Simulation summary

## InGaZnO4 (amorphous), O atom (bonded to 3 In and 1 Ga; 3.74 Å from the defect) at interstitial H (charge -1; as a hydroxyl; nearest metals Ga at 2.4 Å, Ga at 2.5 Å, Zn at 2.8 Å, Ga at 2.9 Å and Ga at 3.1 Å)
r2SCAN results
remark: such values missed their lab check; a learned potential made the glass; metals trap two of the electrons, and in HSE06 such forms are almost never as stable as charge +1; the sign means little, as η is near 1
nuclear quadrupole coupling constant C_Q of ¹⁷O: -1.82 MHz
η (EFG): 0.93

## (101) surface of α-cristobalite SiO2 with 4.9 fluorine atoms per square nanometer, etch step (*O)2SiF2 + HCl(g) → (*O)SiClF2 + *OH (HCl breaking the Si-O back bond; once the site has reacted with 1 HF), 1.63 nm² surface cell
r2SCAN+rVV10 results
ZPE(TS) − ZPE(adsorbed reactant): -0.01 eV
ZPE correction to ETS (referenced to the separated reactants): 0.01 eV
ΔE_ZPE of adsorption into the pre-reaction state: 0.03 eV
ZPE correction to ΔE_rxn (product relative to separated reactants): 0.13 eV

## isolated slab with 12 metal-atom layers built from bulk ferroelectric Pca21 HfO2 in the (011) orientation, polar axis: c, cell area: 37 Å², adsorbed H2O: 3 per face, H⁺ moved from positive to negative face: 1
r2SCAN on r2SCAN+rVV10 geometries results
remark: not checked against measurements; some molecules are loosely bound and turn easily; sensitive to the arrangement of H
vacuum level difference between the polar faces (positive minus negative): 0.08 eV

## reaction Ru(dmbd)(CO)3* + O* → Ru(CO)3* + CH3C(CH2)C(CH2)(CH3)O* on Ru(0001), dmbd: 2,3-dimethylbutadiene
harmonic transition-state theory on RPBE//rev-vdW-DF2 results
remark: a ligand is bound by another atom than usual; only an estimate, as no saddle converged
log10 of the forward rate constant in site⁻¹ s⁻¹ at 200 °C and unit coverages: -12.4
log10 of the forward rate constant in site⁻¹ s⁻¹ at 300 °C and unit coverages: -7.7
log10 of the forward rate constant in site⁻¹ s⁻¹ at 400 °C and unit coverages: -4.4

## wurtzite AlN containing 4.17 at.% boron relative to total cations, unstressed single-domain crystal, disorder represented by a single Al46B2N48 quasirandom cell
r2SCAN results
remark: the same calculation in r2SCAN+rVV10 missed its lab check
piezoelectric strain coefficient d33: 4.7 pm/V
piezoelectric strain coefficient d31: -1.9 pm/V
piezoelectric strain coefficient d15: -2.0 pm/V
effective piezoelectric coefficient d33,f of a clamped film along c: 3.63 pm/V

## bare Mo(110), reaction GaCl3 → GaCl2* + Cl* at a full inhibitor layer of (dimethylamino)trimethylsilane (bound by SiMe3(NMe2) → SiC5H14N* + ½ H2; 2.0 per nm²), 1.54 nm² cell, gas at 10 Pa
transition-state theory on r2SCAN+rVV10 results
remark: not checked against measurements; a lower path may exist; from a constrained structure, not a true saddle; the inhibitors move aside, over an unknown barrier; the top may be a constrained point on the way into the layer; with estimated vibrations
log10 A (s⁻¹), reaction from the adsorbed state, 250 °C: 13.5
log10 of the rate constant from the adsorbed state in s⁻¹ at 250 °C: -5.4